[r²SCAN+rVV10] one W atom on free-standing pristine monolayer GaSe, at the transition state for passing through (remark: the spin state depends on the k-mesh; the top is a crossing of two electronic states): Hirshfeld magnetic moment of W = 4.38 μ_B, total magnetisation = 4 μ_B
[r²SCAN+rVV10] single W atom on free-standing graphene with a divacancy co-doped by N and O alternating over its 4 rim sites, TS for passing through the sheet (remark: the spin state depends on the k-mesh): Hirshfeld magnetic moment of W = 0.07 μ_B, total magnetisation = 0 μ_B
[r²SCAN+rVV10] one W atom on free-standing monolayer 1H-MoS2 with a 21.8° tilt boundary of pentagons and heptagons, with S-S bonds, where it lands (remark: the spin state depends on the k-mesh): Hirshfeld magnetic moment of W = 0.00 μ_B, total magnetisation = 2 μ_B